DFT results

We ran r2SCAN+rVV10 on a vacuum-separated Hf$_{0.5}$Zr$_{0.5}$O$_{2}$ (011) slab containing 8 cation planes and constructed from the non-centrosymmetric orthorhombic structure (space group Pca2_1) (polar c axis, layer-by-layer Hf/Zr ordering, 3 adsorbed NH$_{3}$ per face per 37 Å² surface unit cell) (remark: not checked against measurements; includes the effect of the field from its faces' net charge; the bare film is only metastable; it may have no barrier to the lower form; only metastable) and found that its mean NH$_{3}$ uptake energy per molecule, relative to the adsorbate-free film (negative if downhill) is -1.144 eV.